Compound  Space group  Case  Functional  Remark  Result
Fe₄Pd₅  I4/mmm, #139  -  MS1  -  density of states within about 0.4 eV of the Fermi level 0.771 states/eV per atom; spin polarisation near the Fermi level -60.39 %; largest spin moment on one atom 3.212 μB
BaSrMgTaO₆  F-43m, #216  point defect V_O⁰, supercell size: 40 atoms  DFT-HSE06  -  density of states within about 0.4 eV of the Fermi level 0.414 states/eV per atom
Ca₂RhAu₃Ga₄  P-4m2, #115  point defect Rh_Au⁰ (4-fold site), supercell size: 30 atoms  DFT-r2SCAN  -  density of states within about 0.4 eV of the Fermi level 0.364 states/eV per atom
Au₂Cu₃  P4/m, #83  point defect Ag_Au, substitution level 1/12  HISS  -  density of states within about 0.4 eV of the Fermi level 0.210 states/eV per atom
Hf3Ir2CuAl3  P31m  Au substituting for Ir, 1 in 6  DFT-r2SCAN  -  density of states within about 0.4 eV of the Fermi level 0.286 states/eV per atom
VW  Pm-3m, #221  point defect Mo_V, substitution level 1/16  MGGAC  -  density of states within about 0.4 eV of the Fermi level 0.837 states/eV per atom
Nb₁₄MoRh  P4/mmm, #123  -  DFT-HSE06  -  density of states within about 0.4 eV of the Fermi level 0.864 states/eV per atom
CoAg  P-3m1  Cd substituting for Ag, 1 in 18  DFT-r2SCAN  doubtful: the cells may differ in a second way, such as a distortion that only some of them made, so their differences needn't come from the stated change  density of states within about 0.4 eV of the Fermi level 0.618 states/eV per atom; spin polarisation near the Fermi level -56.15 %; net spin moment of the cell 33.61 μB; largest spin moment on one atom 2.074 μB
SrInP  Pnma, #62  -  DFT (LDA)  -  density of states within about 0.4 eV of the Fermi level 0.220 states/eV per atom
TiAl3-type Pd₃In  -  point defect Ag_Pd (site 1 of 2), substitution level 1/24  HISS  -  density of states within about 0.4 eV of the Fermi level 0.238 states/eV per atom
RhCr3S6  R-3  Sn substituting for Cr (site 2 of 2), 1 in 9  DFT-PBEsol  -  density of states within about 0.4 eV of the Fermi level 0.324 states/eV per atom; spin polarisation near the Fermi level 0.25 %; net spin moment of the cell 5.219 μB; largest spin moment on one atom 2.560 μB
CaMg₄Sn₃  P4/mmm, #123  -  DFT (LDA)  -  density of states within about 0.4 eV of the Fermi level 0.254 states/eV per atom
Sr5Cu3  Fmmm  neutral Sr vacancy (4-fold site), 32-atom cell  vdW-DF  -  density of states within about 0.4 eV of the Fermi level 0.678 states/eV per atom
Sr₂Pd₄GeBi₃  P-4m2, #115  -  AM05  -  density of states within about 0.4 eV of the Fermi level 0.513 states/eV per atom
CrNi₃S₄  P-43m, #215  point defect V_S⁰, supercell size: 32 atoms  DFT-PBEsol  -  density of states within about 0.4 eV of the Fermi level 0.732 states/eV per atom; spin polarisation near the Fermi level -0.07 %; net spin moment of the cell 1.734 μB; largest spin moment on one atom 1.190 μB
La₅Ru₂Sn  Fmmm, #69  -  HSE12s  -  density of states within about 0.4 eV of the Fermi level 0.765 states/eV per atom